Computed values

Crystal; Case; Method; Remark; Ionisation energy by HSE06 [eV]; Electron affinity by HSE06 [eV]
orthorhombic perovskite GaGdO3; (100) surface; HSE06, as a correction to r²SCAN; about 0.7 eV less on a face of like energy; 7.69; 1.97